DFT results

1. (SnO<sub>2</sub>)<sub>0.62</sub>(ZnO)<sub>0.38</sub> glass: r²SCAN+rVV10 (remark: a learned potential made the glass) density 6.30 g/cm³
2. amorphous As29Ge27Te44: r²SCAN+rVV10 (remark: a learned potential made the glass) density 5.230 g/cm³, Young's modulus 24.411 GPa, mean coordination 2.840, mean bond length 2.601 Å, formation energy 0.071 eV/atom
3. amorphous Si74Y26 oxide: a learned potential density 2.941 g/cm³, number density 68.884 atoms/nm³, mean coordination of the cations 4.582
4. (SiO<sub>2</sub>)<sub>0.765</sub>(B<sub>2</sub>O<sub>3</sub>)<sub>0.191</sub>(Al<sub>2</sub>O<sub>3</sub>)<sub>0.043</sub> glass: r²SCAN+rVV10 (remark: a learned potential made the glass) density 2.172 g/cm³, Young's modulus 55.088 GPa, mean coordination of the cations 3.693, mean bond length 1.562 Å, formation energy -2.847 eV/atom
5. Ge<sub>31</sub>Sb<sub>23</sub>Te<sub>24</sub>Se<sub>22</sub> glass: r²SCAN+rVV10 (remark: a learned potential made the glass) density 5.401 g/cm³, Young's modulus 25.583 GPa, mean coordination 2.910, mean bond length 2.666 Å, formation energy -0.009 eV/atom
6. amorphous Fe68B27Al5: r2SCAN (remark: a learned potential made the glass) density 6.901 g/cm³, mean coordination 11.93, mean bond length 2.438 Å, formation energy -0.025 eV/atom
7. amorphous Sb20Ge14Se50Te16: r²SCAN+rVV10 (remark: a learned potential made the glass) density 4.90 g/cm³
8. amorphous Si62B26Ge12 oxide: r²SCAN+rVV10 (remark: a learned potential made the glass) density 2.413 g/cm³, Young's modulus 56.084 GPa, mean coordination of the cations 3.742, mean bond length 1.584 Å, formation energy -2.697 eV/atom
9. (HfO<sub>2</sub>)<sub>0.5</sub>(SiO<sub>2</sub>)<sub>0.24</sub>(BaO)<sub>0.15</sub>(TiO<sub>2</sub>)<sub>0.11</sub> glass: r²SCAN+rVV10 (remark: a learned potential made the glass) density 6.32 g/cm³
10. Hf<sub>0.59</sub>Si<sub>0.41</sub>O<sub>1.15</sub>N<sub>0.567</sub> glass: r²SCAN+rVV10 (remark: a learned potential made the glass) density 6.872 g/cm³, Young's modulus 130.705 GPa, mean coordination of the cations 5.122, mean bond length 1.984 Å, formation energy -2.695 eV/atom
11. Hf<sub>0.85</sub>Lu<sub>0.09</sub>Sr<sub>0.06</sub>O<sub>0.758</sub>N<sub>0.758</sub> glass: r²SCAN+rVV10 (remark: a learned potential made the glass) density 9.73 g/cm³
12. (Al<sub>2</sub>O<sub>3</sub>)<sub>0.259</sub>(TiO<sub>2</sub>)<sub>0.519</sub>(Ta<sub>2</sub>O<sub>5</sub>)<sub>0.222</sub> glass: r²SCAN+rVV10 (remark: a learned potential made the glass) density 5.381 g/cm³, Young's modulus 129.411 GPa, mean coordination of the cations 5.394, mean bond length 1.917 Å, formation energy -3.173 eV/atom
13. (In<sub>2</sub>O<sub>3</sub>)<sub>0.773</sub>(WO<sub>3</sub>)<sub>0.182</sub>(Al<sub>2</sub>O<sub>3</sub>)<sub>0.045</sub> glass: r²SCAN+rVV10 (remark: a learned potential made the glass) density 6.792 g/cm³, Young's modulus 96.837 GPa, mean coordination of the cations 5.533, mean bond length 2.113 Å, formation energy -1.909 eV/atom
14. Ge<sub>26</sub>As<sub>39</sub>S<sub>35</sub> glass: r²SCAN+rVV10 (remark: a learned potential made the glass) density 3.885 g/cm³, Young's modulus 29.660 GPa, mean coordination 2.907, mean bond length 2.376 Å, formation energy -0.080 eV/atom
15. glassy Ni<sub>68</sub>Zr<sub>8</sub>Si<sub>24</sub>: r2SCAN (remark: a learned potential made the glass) density 7.664 g/cm³, mean coordination 12.037, mean bond length 2.539 Å, formation energy -0.427 eV/atom
16. (SiO<sub>2</sub>)<sub>0.824</sub>(Na<sub>2</sub>O)<sub>0.176</sub> glass: r²SCAN+rVV10 (remark: a learned potential made the glass) density 2.32 g/cm³